Compound & Symmetry & Theory & Result \\
\hline
CoRh3Cu4Al8 & Imm2 & DFT-PBEsol & electronic density of states near the Fermi level (within about 0.4 eV) 0.129 states/eV per atom \\
PbSi$_6$C$_3$Ge$_4$ & R3m & SCAN & electronic density of states near the Fermi level (within about 0.4 eV) 0.092 states/eV per atom \\
Nb$_2$Se & C2/m & optB88-vdW & electronic density of states near the Fermi level (within about 0.4 eV) 0.614 states/eV per atom \\
Mo$_2$V$_2$S$_3$Te$_5$ & P3m1 & DFT-HSE06 & electronic density of states near the Fermi level (within about 0.4 eV) 0.126 states/eV per atom; spin polarisation near the Fermi level -4.18 %; maximum site-projected spin moment 1.392 μ_B \\